DFT results

We ran DD-RSH-CAM on interstitial As in rhombohedral Sb2Te3 (R-3m) and found that its nearest-neighbour distance dNN of As (neighbour: Te), charge +3 is 2.85 Å.